## Ca2SnGeTe4 (Cm)
DFT-r2SCAN results
static k value: 59.4

## monoclinic NaZn2Cl5 (No. 4)
r²SCAN+rVV10 results
static k value: 5.4

## monoclinic Zn2(NH2)F3 (No. 11)
r²SCAN+rVV10 results
static k value: 7.0

## CdSi(BO3)2 (R-3)
DFT-r2SCAN results
static k value: 8.8

## BaHgO2 (P-6m2)
DFT-HSE06 results
static k value: 7.5

## wurtzite ZnSe (P63mc)
DFT-r2SCAN results
static k value: 9.3
experiment: ZnSe (F-43m): static permittivity = 9.2 (300 K)

## NaLiO2 (P63/mmc)
DFT-r2SCAN results
static k value: 5.8

## thorutite (thorium titanate)
DFT-HSE06 results
static k value: 29.9